Crystal	Space group	System	Functional	Remark	Result
diamond cubic Si	Fd-3m	Bi on Si's site next to Te on Si's site, in its lowest form at each charge	HSE06	-	change in formation energy at a hydrostatic volume change of -1.5% (charge +1, Fermi level at the valence band top) 243 meV; change in formation energy at a hydrostatic volume change of +1.5% (charge +1, Fermi level at the valence band top) -239 meV; change in formation energy at -2% biaxial strain in the (001) plane in the most favourable orientation (charge +1, Fermi level at the valence band top) 479 meV; change in formation energy at +2% biaxial strain in the (001) plane in the most favourable orientation (charge +1, Fermi level at the valence band top) -255 meV; change in formation energy at -1% strain under uniaxial stress along [110] in the most favourable orientation (charge +1, Fermi level at the valence band top) 146 meV; change in formation energy at +1% strain under uniaxial stress along [110] in the most favourable orientation (charge +1, Fermi level at the valence band top) -78 meV
α-Al2O3	R-3c	Hf on Al's site next to interstitial H, in its lowest form at each charge	HSE06	the supercell may bias an open shell's anisotropy; not checked against measurements	change in formation energy at a hydrostatic volume change of -1.5% (charge -1, Fermi level at the valence band top) 369 meV; change in formation energy at a hydrostatic volume change of +1.5% (charge -1, Fermi level at the valence band top) -359 meV; change in formation energy at -2% biaxial strain in the (001) plane (charge -1, Fermi level at the valence band top) 977 meV; change in formation energy at +2% biaxial strain in the (001) plane (charge -1, Fermi level at the valence band top) -1143 meV; change in formation energy at -1% strain under uniaxial stress along [100] in the most favourable orientation (charge -1, Fermi level at the valence band top) 153 meV; change in formation energy at +1% strain under uniaxial stress along [100] in the most favourable orientation (charge -1, Fermi level at the valence band top) -235 meV
4H-SiC	-	Ga(Si)-Oᵢ associate, in its lowest form at each charge	HSE06	the pair may not be bound; not checked against measurements	change in formation energy at a hydrostatic volume change of -1.5% (charge -1, Fermi level at the valence band top) 320 meV; change in formation energy at a hydrostatic volume change of +1.5% (charge -1, Fermi level at the valence band top) -313 meV; change in formation energy at -2% biaxial strain in the (001) plane (charge -1, Fermi level at the valence band top) 907 meV; change in formation energy at +2% biaxial strain in the (001) plane (charge -1, Fermi level at the valence band top) -1042 meV; change in formation energy at -1% strain under uniaxial stress along [100] in the most favourable orientation (charge -1, Fermi level at the valence band top) -8 meV; change in formation energy at +1% strain under uniaxial stress along [100] in the most favourable orientation (charge -1, Fermi level at the valence band top) -294 meV
zircon-type HfSiO₄	-	Al(Si)-Al(Si) associate, in its lowest form at each charge	HSE06	not checked against measurements	change in formation energy at a hydrostatic volume change of -1.5% (charge 0) 181 meV; change in formation energy at a hydrostatic volume change of +1.5% (charge 0) -187 meV; change in formation energy at -2% biaxial strain in the (001) plane (charge 0) 53 meV; change in formation energy at +2% biaxial strain in the (001) plane (charge 0) -63 meV; change in formation energy at -1% strain under uniaxial stress along [100] in the most favourable orientation (charge 0) -8 meV; change in formation energy at +1% strain under uniaxial stress along [100] in the most favourable orientation (charge 0) -38 meV